Calculations on Fe6ZrGe4 in R-3m with DFT (PBEsol) (remark: not the ground state) yield a bulk modulus of 164 GPa.
With r2SCAN meta-GGA, we obtain for copper on the silver site in Ag₂Pd₉Sc in P4/mmm, No. 123 (1 in 8) an electronic DOS in a window of about ±0.4 eV centered on the Fermi energy of 0.813 states/eV per atom.